Computed values

According to r2SCAN ΔSCF on r2SCAN+rVV10 geometries, a Ti atom (bonded to 4 Cl, and to 2 Ir of the surface) of intact adsorbed TiCl4 on adsorbate-free Ir (111) facet (coverage 0.98 per nm²) (remark: its lab check passed, but had no case like this; its calibration, in a metal, may not carry over; less sure for a transition metal in a compound) has a Ti 2p3/2 binding energy (referenced to the Fermi level, calibrated to one measured line) of 455.29 eV.